First-principles data

## K3Se4U (P2/c)
r²SCAN+rVV10 results
electron effective mass along the c axis: 20 m0

## Br4I2PtRb2 (I4/mmm)
r²SCAN+rVV10 results
mn* parallel to the (001) plane: 0.52 m0
electron effective mass along the c axis: 0.30 m0

## AsBaHMg (P3m1)
r2SCAN results
mn* parallel to the (001) plane: 0.36 m0
electron effective mass along the c axis: 0.65 m0

## Cs2Np2PaS6 (C2/m)
r²SCAN+rVV10 results
me* (9° from [101]): 1.7 m0
conduction-band effective mass along b: 3.2 m0
[10−1]-direction electron mass: 5.6 m0